Simulation summary

Calculations on a Ga atom (bonded to 4 O; 3.47 Å from the defect) at interstitial H (charge -1; as H on metal; nearest metals Zn at 1.7 Å, Zn at 1.9 Å, In at 2.2 Å, Ga at 2.7 Å and Ga at 3.1 Å) in amorphous InGaZnO4 quenched at 3 K/ps with HSE06 on r2SCAN geometries (remark: such values missed their lab check; a learned potential made the glass; usually not the lowest form at this charge; includes a lasting rearrangement of the glass; the sign means little, as η is near 1) yield a ⁷¹Ga quadrupolar coupling constant C_Q of -17.5 MHz.